## cubic Ti2TcRu (Fm-3m, cubic)
DFT (r2SCAN) results
volume: 14.6 Å³ per atom

## orthorhombic (C2H8N)2(Br2)Br2 (Pbam, orthorhombic)
revPBE+D3 results
net magnetic moment: 0.00 μB per atom

## monoclinic MnBr2 (P2/m, monoclinic)
r²SCAN+rVV10 results
largest atomic moment: 4.47 μB
magnetisation: 0.38 T
lead of parallel spins over the best other order: -41 meV per magnetic atom
measured: MnBr2 (CdI2 type, P-3m1): ordered moment = 5 μB (for Mn)

## HoTm3O6 (R-3)
DFT (PBE) results
formation energy: -3.60 eV per atom